Simulation summary

## Pd6 Ta1 V1 (P4/mmm, #123)
DFT-r2SCAN results
states at Fermi level with spin-orbit coupling: 0.33 per eV per atom

## B3 Nb1 W1 (Cmcm, #63)
DFT-r2SCAN results
states at Fermi level with spin-orbit coupling: 0.31 per eV per atom
cohesive energy with spin-orbit coupling: 7.10 eV/atom

## CaCu2Sn2 (C2/m)
DFT-r2SCAN results
states at Fermi level with spin-orbit coupling: 0.34 per eV per atom

## Pd4 Pt5 Zn1 (P4/mmm, #123)
DFT-r2SCAN results
states at Fermi level with spin-orbit coupling: 1.34 per eV per atom

## Re3 Tc1 (P63/mmc, #194)
DFT-r2SCAN results
states at Fermi level with spin-orbit coupling: 0.76 per eV per atom

## Ga1 Hf1 Rh1 Sc1 (P4mm, #99)
DFT-r2SCAN results
states at Fermi level with spin-orbit coupling: 0.49 per eV per atom

## B1 Ca3 Ir2 (C2/c, #15)
DFT-r2SCAN results
states at Fermi level with spin-orbit coupling: 0.39 per eV per atom
cohesive energy with spin-orbit coupling: 4.70 eV/atom

## Ir1 Si1 Zr2 (Amm2, #38)
DFT-r2SCAN results
states at Fermi level with spin-orbit coupling: 0.67 per eV per atom
cohesive energy with spin-orbit coupling: 6.51 eV/atom